crystal	symmetry	theory	result
Sr₄Mn₂Cr₂O₁₁	I4mm	r²SCAN	magnetic moment 0.35 μB/atom
KScS₂	R3̄m	HSE	theoretical Eg 2.83 eV